Simulation summary

r2SCAN+rVV10 run on Cs2Sc3O2N2 (P-3m1) finished: volume = 31.1 Å³ per atom
r2SCAN+rVV10 run on Ra2Pt (R3m) finished: volume = 47.0 Å³ per atom